Cd4Te3S (P-43m) by DFT (PBEsol) => compression modulus 46 GPa